Simulation summary

Calculations on Ca on the Ga site adjacent to Fe on the Ga site in beta-Ga₂O₃ (charge -1, spin 5/2, on the Ga site with 6 O at a mean 2.00 Å and the Ga site with 6 O at a mean 2.00 Å, about C1 symmetry, nucleus: Ca with 6 O at 2.16 to 2.31 Å, part of the defect, 3.08 Å from the atom with the most spin) with r2SCAN on HSE06 geometries (remark: the isotropic part lacks core polarization) yield an A_iso(⁴³Ca) of -0.57 MHz and an anisotropic ⁴³Ca hyperfine constant b (A∥ = a + 2b) of -0.18 MHz. With HSE06 hybrid DFT, we obtain for Ca on the Al site adjacent to a Cu interstitial defect in alpha-Al₂O₃ (charge -1, spin 1/2, about C3 symmetry, nucleus: Ca with 9 O at 2.04 to 2.80 Å, part of the defect, 2.7 Å from the atom with the most spin) (remark: this charge is never the stable one; the isotropic part lacks core polarization) an A_iso(⁴³Ca) of -1.01 MHz and an anisotropic ⁴³Ca hyperfine constant b (A∥ = a + 2b) of -0.08 MHz. Calculations on Ca on the Al site adjacent to a H interstitial defect in wurtzite AlN (charge +1, spin 1/2, about C1 symmetry, nucleus: Ca with 5 N at 2.17 to 2.86 Å, part of the defect, 2.24 Å from the atom with the most spin) with HSE06 hybrid DFT (remark: the isotropic part lacks core polarization) yield an A_iso(⁴³Ca) of -23.8 MHz and an anisotropic ⁴³Ca hyperfine constant b (A∥ = a + 2b) of -6.85 MHz. With r2SCAN on HSE06 geometries, we obtain for C on the O site adjacent to Ca on the Hf site in monoclinic HfO₂ (P2₁/c, monoclinic) (charge 0, spin 1, on the O site with 3 Hf at a mean 2.08 Å, about C1 symmetry, nucleus: Ca with 6 O at 2.16 to 2.36 Å and 1 C at 2.42 Å, part of the defect, 2.42 Å from the atom with the most spin) (remark: the isotropic part lacks core polarization) an A_iso(⁴³Ca) of 0.06 MHz and an anisotropic ⁴³Ca hyperfine constant b (A∥ = a + 2b) of -1.21 MHz. Calculations on Ca on the Sn site in rutile SnO₂ (P4₂/mnm, tetragonal) (charge -1, spin 1/2, about Cs symmetry, nucleus: Ca with 6 O at 2.19 to 2.37 Å, part of the defect, 2.37 Å from the atom with the most spin) with r2SCAN on HSE06 geometries (remark: the isotropic part lacks core polarization) yield an A_iso(⁴³Ca) of 2.63 MHz and an anisotropic ⁴³Ca hyperfine constant b (A∥ = a + 2b) of -0.06 MHz. Calculations on Ca on the Ga site adjacent to Sc on the Ga site in wurtzite GaN (charge +1, spin 1, about Cs symmetry, nucleus: Ca with 5 N at 2.20 to 2.92 Å, part of the defect, 2.25 Å from the atom with the most spin) with r2SCAN on HSE06 geometries (remark: the isotropic part lacks core polarization) yield an A_iso(⁴³Ca) of -4.97 MHz and an anisotropic ⁴³Ca hyperfine constant b (A∥ = a + 2b) of -2.74 MHz.